Calculated properties

At the r²SCAN+rVV10, from the optical spectrum level, monoclinic Zr2Nb2C3 (zirconium niobium carbide) (C2/m, monoclinic) shows a Drude plasma energy ħω_p of 3.82 eV.
At the r²SCAN+rVV10, from the optical spectrum level, monoclinic KNb5Te8 (potassium niobium telluride) (C2/m, monoclinic) shows a Drude plasma energy ħω_p of 1.52 eV.
According to r²SCAN, from the optical spectrum, Y2SbSe (R-3m) has a Drude plasma energy ħω_p of 4.41 eV.
At the r²SCAN, from the optical spectrum level, HfSb (Cmcm) shows a Drude plasma energy ħω_p of 2.40 eV.
At the r²SCAN, from the optical spectrum level, orthorhombic TaTe5 (tantalum telluride) (Cmcm, orthorhombic) shows a Drude plasma energy ħω_p of 3.75 eV.
At the r²SCAN, from the optical spectrum level, cubic Zr32C31 (zirconium carbide) (Pm-3m, cubic) shows a Drude plasma energy ħω_p of 2.23 eV.
According to r²SCAN, from the optical spectrum, TaB (Cmcm) has a Drude plasma energy ħω_p of 5.13 eV.
According to r²SCAN, from the optical spectrum, Ta2AlC MAX phase (P63/mmc) has a Drude plasma energy ħω_p of 5.00 eV.
Experimentally, CoSi2 (Fm-3m) has a plasma energy of 5.8 eV (optical). According to r²SCAN, from the optical spectrum, fluorite-type CoSi2 (Fm-3m, cubic) has a Drude plasma energy ħω_p of 6.55 eV.
At the r²SCAN, from the optical spectrum level, Ti3AlN (Pm-3m) shows a Drude plasma energy ħω_p of 2.14 eV.
At the r²SCAN, from the optical spectrum level, Ti3AlC (Pm-3m) shows a Drude plasma energy ħω_p of 3.13 eV.
At the r²SCAN+rVV10, from the optical spectrum level, tetragonal Hf2Pt3 intermetallic (I4/mmm, tetragonal) shows a Drude plasma energy ħω_p of 4.91 eV.
At the r²SCAN+rVV10, from the optical spectrum level, La2Sb (I4/mmm) shows a Drude plasma energy ħω_p of 3.06 eV.
According to r²SCAN, from the optical spectrum, orthorhombic Hf4MnN2 (hafnium manganese nitride) (Cmcm, orthorhombic) has a Drude plasma energy ħω_p of 2.59 eV.
At the r²SCAN, from the optical spectrum level, 1T-PdSe2 (P-3m1, trigonal) shows a Drude plasma energy ħω_p of 4.80 eV.
According to r²SCAN, from the optical spectrum, tetragonal Hf4MoN4 (hafnium molybdenum nitride) (I4/m, tetragonal) has a Drude plasma energy ħω_p of 2.97 eV.
At the r²SCAN, from the optical spectrum level, orthorhombic ZrNbP (zirconium niobium phosphide) (Pnma, orthorhombic) shows a Drude plasma energy ħω_p of 3.28 eV.
According to r²SCAN, from the optical spectrum, orthorhombic Nb3C (niobium carbide) (Pmmn, orthorhombic) has a Drude plasma energy ħω_p of 3.85 eV.
According to r²SCAN, from the optical spectrum, orthorhombic NbSe5 (niobium selenide) (Cmcm, orthorhombic) has a Drude plasma energy ħω_p of 3.41 eV.
At the r²SCAN, from the optical spectrum level, rhombohedral Pt3Te2 (platinum telluride) (R32, rhombohedral) shows a Drude plasma energy ħω_p of 3.77 eV.
At the r²SCAN, from the optical spectrum level, tetragonal HoNiSb2 (holmium nickel antimonide) (P4/nmm, tetragonal) shows a Drude plasma energy ħω_p of 4.36 eV.
According to r²SCAN, from the optical spectrum, Sc6Ni16Si7 (Fm-3m) has a Drude plasma energy ħω_p of 2.78 eV.
At the r²SCAN, from the optical spectrum level, tetragonal La4In2O (lanthanum indium oxide) (I4/mmm, tetragonal) shows a Drude plasma energy ħω_p of 1.59 eV.
According to r²SCAN, from the optical spectrum, orthorhombic LaPd6Cu6 intermetallic (Immm, orthorhombic) has a Drude plasma energy ħω_p of 4.01 eV.
According to r²SCAN, from the optical spectrum, Ba2Bi3 (Immm) has a Drude plasma energy ħω_p of 3.70 eV.
According to r²SCAN+rVV10, from the optical spectrum, rhombohedral Cu9S5 has a Drude plasma energy ħω_p of 2.25 eV.
According to r²SCAN, from the optical spectrum, HfOsSi (Ima2) has a Drude plasma energy ħω_p of 2.49 eV.
At the r²SCAN+rVV10, from the optical spectrum level, tetragonal Sc2RhIn intermetallic (P4/mmm, tetragonal) shows a Drude plasma energy ħω_p of 4.12 eV.
According to r²SCAN, from the optical spectrum, hexagonal BCo6Si2 (P-62m, hexagonal) has a Drude plasma energy ħω_p of 2.18 eV.
According to r²SCAN, from the optical spectrum, cubic HoRuGa3 intermetallic (Pm-3m, cubic) has a Drude plasma energy ħω_p of 3.59 eV.
According to r²SCAN+rVV10, from the optical spectrum, rhombohedral Sc2BiAs (scandium bismuth arsenide) (R-3m, rhombohedral) has a Drude plasma energy ħω_p of 2.89 eV.
At the r²SCAN, from the optical spectrum level, cubic NO3Ti4 (Pm-3m, cubic) shows a Drude plasma energy ħω_p of 6.51 eV.